bare Mo(110), C atom (bonded to 3 H and C; one of 3 alike) of intact adsorbed (2,4-dimethylpentadienyl)(ethylcyclopentadienyl)ruthenium, coverage 0.89 per nm² by PBEsol ΔSCF on r2SCAN+rVV10 geometries (remark: not checked against measurements; partly dissociated, with a bond stretched by over 18%; the hole is probably overscreened in this small cell; a charge-transfer final state, so the main line may lie higher) → core-level C 1s binding-energy shift (relative to C bonded to 3 H and C in gaseous Ru(EtCp)(dmpd), 1.52 Å from its heavy neighbour, after adding the adsorbate-free surface's work function) 0.35 eV
first intermediate in the aqueous cleavage of the Si-Si bond of SiH(SiH3)2-SiH3 (a cluster model of silicon) by water (helped by ethylenediamine), 3 further explicit waters, etchant at 1 mol/L, associative path; at this point: adduct by B3LYP-D4/C-PCM → r(Si–Si_leaving) 2.343 Å, d(Si–O) of the new bond 1.889 Å, angle between the newly formed bond and the leaving-group bond 97 degrees
CCC adsorbed on Al-terminated Al3Ti(110) by rev-vdW-DF2 → net Bader charge of the adsorbate -2.99 e, work function change upon adsorption at one adsorbate per 1.4 nm² 0.07 eV, ω_max of the adsorbate (harmonic) 1740 cm^-1
C at the Σ3 [1-10] symmetric tilt grain boundary with (111) boundary plane in bcc W, interstitial site, solute coverage 2.87 atoms/nm² by r2SCAN → min. C-W interatomic distance, d_min 2.14 Å, Bader charge of the C solute -1.64 e, GB expansion along the plane normal, referenced to the clean GB 0.03 Å
otherwise H-covered 3C-SiC(001)-2×1, reaction C2H2(g) → C2H2* (addition to dangling bonds; one C atom bonds to each site) at the two atoms of one dimer (bare Si and bare Si), lateral cell area of 1.52 nm² by RPBE//r2SCAN+rVV10 (remark: not checked against measurements; its electronic state is in doubt; one of the step's bonds has already formed) → adsorption energy before reaction (negative if bound) -0.52 eV
silicon, substitutional zinc dopant, charge -2, defect conc. 1E20 cm-3, w/o free-carrier scattering by HSE06 (partly with r2SCAN force constants) + T-matrix and Boltzmann transport (remark: the same calculation in r2SCAN missed its lab check on dopants that give free carriers) → phonon thermal conductivity at 200 K 140 W/mK, phonon thermal conductivity at 400 K 71.2 W/mK, phonon thermal conductivity at 600 K 49.1 W/mK
molybdenum phosphide (P-6m2, hexagonal), migration of the copper interstitial by PBEsol on r2SCAN geometries (remark: not checked against measurements) → migration barrier Em (∥ [001]) 2.02 eV, migration barrier in all three dimensions 2.56 eV, formation energy of the highest transition state for Cu migration, referenced to bulk Cu 5.29 eV
amorphous InGaZnO4 quenched at 270 K/ps, Ga atom (bonded to 5 O; 3.53 Å from the defect) at an O vacancy holding two H (charge 0; as two H on metals; the missing O was bonded to 3 Zn; nearest metals Zn at 1.6 Å, Zn at 2.1 Å, Zn at 2.3 Å, Zn at 3.1 Å and In at 3.7 Å) by r2SCAN (remark: such values missed their lab check; a learned potential made the glass) → ⁷¹Ga NMR quadrupolar coupling parameter C_Q 13.2 MHz, asymmetry ηQ of the quadrupole coupling tensor 0.37
a free-standing (011) film of 6 cation layers cut from polar orthorhombic (Pca21) Hf0.5Zr0.5O2, polar axis c, Hf and Zr in alternate planes, with 3 H2O taken up on each face and 1 × (H⁺ taken off on the positive face and H⁺ added on the negative face) per 37 Å² cell by HSE06 on r2SCAN+rVV10 geometries (remark: not checked against measurements; some molecules are loosely bound and turn easily; sensitive to the arrangement of H; the k-mesh can miss a band edge) → ionisation energy EI on the P+ side 7.29 eV, IP on the negative side of the polarization 7.52 eV, EA (positive polar face) 1.41 eV, P− surface electron affinity 1.64 eV, calculated electronic band gap (counting any surface states) 5.88 eV
the reaction AlCl2F* → AlClF* + Cl* on Al-terminated Al3Ta(110) by optB88-vdW//rev-vdW-DF2 (remark: the same calculation in rev-vdW-DF2 missed its lab check) → activation energy (Ea) relative to the adsorbed reactant state 0.63 eV, energy of the activated complex relative to the reactant in the gas phase -1.76 eV
gaseous In(O2CH)2, name: bis(formato)indium by ωB97M-V//ωB97X-D3(BJ) (remark: not checked against measurements) → vertical ionization energy 8.65 eV, ionization energy (adiabatic) 7.45 eV, E(neutral) − E(anion) with both at the neutral equilibrium geometry 2.04 eV, adiabatic electron affinity (AEA) 2.86 eV, anion vertical detachment energy 3.61 eV
gas-phase ion-pair formation e⁻ + tBu-amd → CH3CNC(CH3)3⁺ + NtBu⁻ + e⁻, parent molecule: the neutral radical of the N,N'-di-tert-butylacetamidinato ligand by ωB97M-V//ωB97X-D3(BJ) (remark: not checked against measurements) → thermodynamic threshold (T = 0 K) 8.14 eV
scandium trialuminide (Pm-3m, cubic), chromium-for-aluminum substitution by RPBE on r2SCAN geometries → local magnetic moment on Cr 3.22 Bohr magnetons
gallium(III) nitride, phosphorus-for-nitrogen substitution next to the hydrogen interstitial, charge -1, Cs symmetry, local vibrational mode: the 3rd highest of 3 by PBEsol at r2SCAN's lattice → harmonic frequency ω 1162 cm^-1
aluminum nitride, calcium-for-aluminum substitution, charge -1, defect conc. 1E20 cm-3, w/o free-carrier scattering by r2SCAN + T-matrix and Boltzmann transport (remark: this method missed its lab check on dopants that give free carriers; the defect's scattering is probably a little low) → κL (⊥ c, 300 K) 165 W/mK, lattice thermal conductivity along the c axis at room temperature 155 W/mK
WOCl4 adsorbed on single-layer MoS2 without a substrate, molecular adsorption, coverage 0.72 nm⁻² by rev-vdW-DF2//r2SCAN+rVV10 (remark: not checked against measurements) → E_ads (negative for stable adsorption) -0.50 eV
t-phase HfO2 (space group P42/nmc) with 3.12 cation% Si and 3.12 cation% Ti, fully relaxed Hf30SiTiO64 supercell, one special quasi-random structure by HSE06 (remark: the same calculation in r2SCAN+rVV10 missed its lab check; the tetragonal cell is distorted, and is tetragonal only on average) → average clamped static dielectric constant 34.6, minimum principal value of the static relative permittivity tensor at fixed strain 19.3, intermediate principal static dielectric constant at constant strain 40.7, highest principal component of the static clamped-strain permittivity 43.9
In-Zn-O in the amorphous phase (In:Zn at. ratio 1:2), Zn atom (bonded to 4 O; 2.54 Å from the defect) at an O vacancy (charge +2; the missing O was bonded to 1 In and 3 Zn; nearest metals In at 2.3 Å, Zn at 2.4 Å, Zn at 2.5 Å, Zn at 2.7 Å and Zn at 3.3 Å) by r2SCAN (remark: such values missed their lab check; a learned potential made the glass) → ⁶⁷Zn quadrupolar coupling constant C_Q 31.8 MHz, asymmetry ηQ of the quadrupole coupling tensor 0.37
H-free amorphous silicon oxycarbide with 9 at.% C (Si42C10O64 model), reaction Si-O + NH3 → Si-NH2 + H-O of one molecule with one Si-O bond, at the TS for cleavage of one typical Si–O bond (length 1.61 Å, Si–O–Si angle 129°, Si center bound to 4 O, departing O to 2 Si) by r2SCAN+rVV10 (remark: the glass is a bond-switching model; the attacked bond doesn't fully break) → magnitude of the imaginary frequency with all other glass atoms fixed 258 cm^-1, Si–O distance (attacked atom to leaving atom) 2.09 Å, distance of the molecule's nitrogen atom from the attacked silicon atom 1.80 Å, interatomic distance between the reacting molecule's N and the migrating H 1.46 Å, distance of the transferred hydrogen atom from the leaving oxygen atom 1.08 Å
β-Si3N4(0001) functionalized with NH2 at 6.0/nm² and NH at 6.0/nm², band of the N-H stretch of hydrogen-bonded NH2 bonded to two Si (the higher in wavenumber of 2 such; one mode per cell) at the reacting site before the step N-MoF5* + NH3 → N-MoF4(NH2)* + HF (earlier: MoF6 binds at N-H and loses F as HF; one surface proton had also moved), A_cell = 1.5 nm² by PBEsol → mean bond distance of the stretching bonds 1.068 Å
a shorted capacitor of wurtzite Al0.67Sc0.33N (0001) between RuO2-ended SrRuO3(001) electrodes, 8 cation planes thick, ordered alloy with zigzag chains of the rarer cation, cubic perovskite SrRuO3 strained to fit the film, single domain by r2SCAN+rVV10 (remark: not checked against measurements) → average out-of-plane polar off-centering of cations relative to anions in the bulk 0.50 Å
uncovered Ru(0001) surface, reaction NH2* → NH* + H* (ligand's decomposition on a metal; following NH3 → NH2* + H), lateral cell area of 1.01 nm² by transition-state theory on rev-vdW-DF2//r2SCAN+rVV10 → log10 of the rate constant in s⁻¹ at 100 °C 5.7, log10 of the rate constant in s⁻¹ at 200 °C 7.2, log10 of the rate constant in s⁻¹ at 300 °C 8.2, log10 of the rate constant in s⁻¹ at 400 °C 8.9
atomic N adsorbed on α-cristobalite SiO2(101) with 2.4 OSiMe3 and 2.4 OH per nm², coverage 0.61 per nm², reacted: CH3N (with CH3 from the surface, on Si) by r2SCAN+rVV10 (remark: not checked against measurements; one of several forms of this termination; other products may be lower) → adsorption energy with surface reaction, referenced to the gas-phase molecule (exothermic negative) -3.65 eV
L12 LaTl3 (Pm-3m), r2SCAN structure by r2SCAN + spin-orbit coupling + Boltzmann transport with a constant mean free path (remark: not checked against measurements) → orbital MR (B ⊥ I, Bλ = 100 T nm, three-axis average) 2.5 %, orbital MR (B ⊥ I, Bλ = 1000 T nm, three-axis average) 51 %, three-axis-averaged longitudinal orbital magnetoresistance at Bλ = 100 T·nm 1.4 %, three-axis-averaged longitudinal orbital magnetoresistance at Bλ = 1000 T·nm 25 %
amorphous multicomponent oxide with In, Ga and Zn cations in a mole ratio of 3:1:2, O atom (bonded to 2 In, 1 Ga and 1 Zn at 1.87 to 2.34 Å), pristine structure from quench run 6 by HSE06 on r2SCAN geometries (remark: such values missed their lab check; a learned potential made the glass; the sign means little, as η is near 1) → electric quadrupole coupling constant C_Q of the O-17 nucleus 2.31 MHz
SiO adsorbed on Si-terminated Mo3Si(110) by optB88-vdW//rev-vdW-DF2 (remark: the same calculation in rev-vdW-DF2 missed its lab check) → adsorption energy (negative values indicate binding) -2.52 eV, formation energy relative to H2O(g), SiH4(g) and H2(g) -1.29 eV
bare amorphous Al2O3, reaction [C4H12NSi]* + Hf(NMe2)4 → NMe2* + [C4H12NSi]Hf(NMe2)3* (Hf(NMe2)4 = tetrakis(dimethylamido)hafnium) at a full inhibitor layer of (dimethylamino)trimethylsilane (bound by SiMe3(NMe2) → SiC4H12N* + CH3*; 0.9 per nm²), 1.11 nm² cell, gas at 10 Pa by transition-state theory on r2SCAN+rVV10 (remark: not checked against measurements; a higher saddle may lie on the way; an unconfirmed saddle; one patch of a glass that a learned potential made; with estimated vibrations) → Ea(from adsorbed state, 250 °C) in the Arrhenius rate law 1.14 eV, lg(A/s⁻¹) for the forward reaction of the adsorbed reactant, T = 250 °C 10.7, log10 k_fwd (k_fwd in s⁻¹, adsorbed reactant) at 250 °C -0.2, log10(k_−1/s⁻¹) for the reverse step at 250 °C 3.0, lg(rf / s⁻¹) per site, reverse reaction excluded, T = 250 °C -5.8
amorphous In-Ga-Zn oxide (In:Ga:Zn = 5:1:3), O atom (bonded to 2 In and 1 Zn; to 1 In and 2 Zn without the defect; 2.67 Å from the defect) at interstitial H (charge -1; as H on metal; nearest metals Zn at 1.7 Å, In at 1.9 Å, In at 2.9 Å, Zn at 3.1 Å and In at 3.5 Å) by r2SCAN (remark: such values missed their lab check; a learned potential made the glass; usually not the lowest form at this charge; includes a lasting rearrangement of the glass) → electric quadrupole coupling constant C_Q of the O-17 nucleus 4.57 MHz, asymmetry ηQ of the quadrupole coupling tensor 0.23
wurtzite AlN alloyed with Mg and Zr at 16.7% and 16.7% of the cation sites, respectively, (0001) epitaxial film, 0% biaxial strain, alloy modeled by one Al32Mg8Zr8N48 SQS by r2SCAN (remark: the same calculation in HSE06 missed its lab check) → calculated electronic band gap (counting any defect levels) 2.38 eV
Pt3Ga (P4/mbm, tetragonal), geometry optimized at the r²SCAN level by LAK + Boltzmann transport with a constant mean free path (remark: not checked against measurements) → orbital MR (B ⊥ I, Bλ = 100 T nm, three-axis average) 2.3 %, orbital MR (B ⊥ I, Bλ = 1000 T nm, three-axis average) 54 %, three-axis-averaged longitudinal orbital magnetoresistance at Bλ = 100 T·nm 1.2 %, three-axis-averaged longitudinal orbital magnetoresistance at Bλ = 1000 T·nm 22 %
Zr-doped m-HfO2 (P21/c), 50 cat% Zr, fully relaxed Hf16Zr16O64 supercell, one special quasi-random structure by r2SCAN+rVV10 → mean Bader charge on Zr atoms 2.68 e, mean Bader charge on Hf atoms 2.72 e, mean Bader charge on O atoms -1.35 e
In-Zn-O in the amorphous phase (In:Zn at. ratio 1:3), O atom (bonded to 2 In and 2 Zn; 2.77 Å from the defect) at an O vacancy holding two H (charge 0; as two H on metals; the missing O was bonded to 1 In and 3 Zn; nearest metals Zn at 1.9 Å, Zn at 2.1 Å, Zn at 2.2 Å, In at 2.3 Å and Zn at 3.0 Å) by r2SCAN (remark: not checked against measurements; a learned potential made the glass; with the core hole its sign may differ) → O 1s binding energy shift in the initial-state approximation, relative to the O mean in the pristine film -0.12 eV, defect-induced initial-state shift in the O 1s binding energy of the same atom -0.04 eV